Calculations on TlPmMo2O8 (P4/nnc) with r²SCAN yield an electron effective mass m* of 1.60 m0.

Calculations on C19H24Cl2N2O9 (P1, #1) with r2SCAN+rVV10 yield an electron effective mass m* of 6.80 m0.

Calculations on Ca2NpVO6 (P21/c, #14) with r²SCAN yield an electron effective mass m* of 2.60 m0.

With r2SCAN+rVV10, we obtain for RbHI (C2/m, #12) an electron effective mass m* of 0.81 m0.

With r²SCAN, we obtain for CrN2 (P63/mmc) an electron effective mass m* of 1.60 m0.

Calculations on K3Dy2YTe6 (C2/m, #12) with r2SCAN+rVV10 yield an electron effective mass m* of 0.48 m0.

Calculations on PbOs(PO4)2 (C2/m) with r²SCAN yield an electron effective mass m* of 6.40 m0.

With r2SCAN+rVV10, we obtain for K3Dy3US8 (R-3m) an electron effective mass m* of 11.00 m0.